Simulation summary

With r2SCAN meta-GGA, we obtain for an O vacancy in amorphous InGaZnO4 of low density (5.24 g/cm³) (168-atom sample no. 2, Fermi level at the conduction band minimum, against ½O2) (remark: a learned potential made the glass; not checked against measurements) a formation energy at the most stable site in charge state +2 of 2.12 eV and a formation energy at the most stable site in charge state 0 of 2.45 eV.